When Hf3CuO (space group Cmcm) is calculated with r²SCAN+rVV10, the ΔHf is -1.24 eV/atom.
When rhombohedral AsSb₃Te₆ (space group R3m) is calculated with r²SCAN, the ΔHf is -0.08 eV/atom.
When monoclinic Ga₂S₂Te (space group Cc) is calculated with r²SCAN+rVV10, the ΔHf is -0.63 eV/atom.
We ran r²SCAN on monoclinic NbTe₄Zr (space group C2/m) and found that its ΔHf is -0.76 eV/atom.
When hexagonal C₃GaZr₄ (space group P6₃/mmc) is calculated with r²SCAN, the ΔHf is -0.94 eV/atom.
We ran r²SCAN on delta-Al₃Ni₂ and found that its ΔHf is -0.64 eV/atom. In experiments on Al3Ni2 (P-3m1), the formation enthalpy is -282.4 kJ/mol (hexagonal, 298 K).
When hexagonal C₂MgZr₃ (space group P6₃/mmc) is calculated with r²SCAN, the ΔHf is -0.71 eV/atom.
When Ba8Sr8ZrTi15O48 (space group I4mm) is calculated with r²SCANh, the ΔHf is -3.46 eV/atom.
When hexagonal AlN₂Zr₃ (space group P6₃/mmc) is calculated with PBEsol, the ΔHf is -1.44 eV/atom.
When Ti4TaC5 (space group I4/m) is calculated with r²SCAN, the ΔHf is -0.97 eV/atom.
When orthorhombic Hf₁₅N₈Pd (space group Imm2) is calculated with r²SCAN, the ΔHf is -1.24 eV/atom.
We ran r²SCAN on Cu6Al5 (space group Cmm2) and found that its ΔHf is -0.22 eV/atom.
When rhombohedral CaHgO₂ (space group R3̄m) is calculated with r²SCAN, the ΔHf is -1.93 eV/atom.
When rhombohedral AsHf₁₅O₅₆Y₁₆ (space group R3̄m) is calculated with r²SCAN, the ΔHf is -3.74 eV/atom.
When hexagonal BaInSn (space group P6₃/mmc) is calculated with r²SCAN, the ΔHf is -0.70 eV/atom.
We ran r²SCAN+rVV10 on tetragonal CdOSr₃ (space group P4/mmm) and found that its ΔHf is -1.32 eV/atom.